Simulation summary

interstitial O near the interface of amorphous Al2O3 on amorphous InGaZn4O7 (0.1 Å into the amorphous Al2O3 from interface 1, bonded to 2 O at charge +2, bonded to 2 Al + 3 Zn at charge -2) was studied in hybrid DFT (HSE06) (remark: one site in one model; the defect moves or rebonds away from this site), where its net spin magnetic moment in charge state -1 equals 1 μB, its nearest-neighbor distance of the O atom, to Al, charge state -1 equals 1.881 Å, its Q(O) from IAO analysis, charge state -1 equals -0.91 e and its Hirshfeld spin on the main spin-bearing atom, O, q = -1 equals 0.47 μB.
a Si vacancy near the interface of SiO2 on 4H-SiC(11-20) (0.7 Å into the 4H-SiC from interface 1, at a site bonded to 3 C + 1 O) was studied in hybrid DFT (HSE06) (remark: one site in one model; the defect moves or rebonds away from this site), where its net spin magnetic moment in charge state +1 equals 1 μB, its smallest C-C interatomic distance across the vacant site (charge state +1) equals 1.51 Å and its Hirshfeld spin on the main spin-bearing atom, C, q = +1 equals 0.46 μB.
Within hybrid DFT (HSE06), vacant N site near the boundary between Al₂O₃ and Al₀.₂₅Ga₀.₇₅N(0001) (d = 0.9 Å from interface 2 into Al₀.₂₅Ga₀.₇₅N, (000-1) N-face of Al₀.₂₅Ga₀.₇₅N abutting Al₂O₃, NN: 1 Al + 3 Ga) (remark: one site in one model) is found to have a net spin magnetic moment in charge state 0 of 1 μB, a smallest Ga-Ga interatomic distance across the vacant site (charge state 0) of 2.82 Å and a Hirshfeld spin on the main spin-bearing atom, Ga, q = 0 of 0.22 μB.
interstitial O near the interface of Al2O3 on cation-terminated In0.5Ga0.5As(001) (3.0 Å into the In0.5Ga0.5As from interface 2, the lower cation-terminated (001) face of In0.5Ga0.5As against Al2O3, bonded to 1 As + 1 Ga at charge 0, bonded to 2 Al + 1 Ga at charge -2) was studied in hybrid DFT (HSE06) (remark: one site in one model; its depth differs with its charge), where its net spin magnetic moment in charge state -2 equals 0.00 μB, its nearest-neighbor distance of the O atom, to Al, charge state -2 equals 1.834 Å and its Q(O) from IAO analysis, charge state -2 equals -0.87 e.